Computed values

| Formula | Space group | Case | Functional | Result |
|---|---|---|---|---|
| K2IrO4 (potassium iridium oxide) | C2/m, #12 | (001) facet, 17.4 Å thick film | LDA | near-Fermi-level density of states (DOS, window half-width ≈ 0.2 eV) 0.687 states/eV per atom |
| CoCu3 | C2/m | (010) surface, 6.1 Å film | HISS | calculated energy band gap 0.00 eV |